DFT-r2SCAN gives tungsten atom replacing rhodium at the Σ3 [1-10](111) symmetric tilt grain boundary in RhAl of CsCl type (most stable site, one solute atom per 0.61 nm²) a distance from the W solute to the nearest Al atom of 2.72 Å, a distance from the W solute to the nearest Rh atom of 3.12 Å, a magnetic moment of the W solute (Hirshfeld) of 0.00 Bohr magnetons and a Voronoi cell volume of the W solute of 16.4 Å3.